First-principles data

PBEsol on HSE06 geometries run on amorphous HfO2 film on amorphous InGaZn4O7, N on O's site with added H (charge +6; 4.0 Å into the amorphous InGaZn4O7 from the interface; nearest its centre are Zn at 1.7 Å, O at 1.8 Å and H at 2.1 Å) in a stack (remark: atoms' shifts narrowly missed their lab check; one small model of the interface; includes a wider rearrangement of the stack; an unsure alignment; atoms move off their sites) finished: defect-induced initial-state ΔE_B(Zn 2p) for one atom at a distance of 4.1 Å from the defect center = 0.91 eV, defect-induced initial-state ΔE_B(Zn 2p) for one atom at a distance of 4.3 Å from the defect center = 0.20 eV, defect-induced initial-state ΔE_B(Zn 2p) for one atom at a distance of 4.4 Å from the defect center = 0.53 eV, defect-induced initial-state ΔE_B(O 1s) for one atom at a distance of 4.5 Å from the defect center = 0.43 eV, defect-induced initial-state ΔE_B(O 1s) for one atom at a distance of 4.9 Å from the defect center = 0.49 eV